First-principles data

MgPo [No. 186], type: NiAs; the relaxation of a second structure type (r2SCAN); change of volume to the NiAs-type form -21.8 %; calculated change of the functional's gap to the NiAs-type form -0.85 eV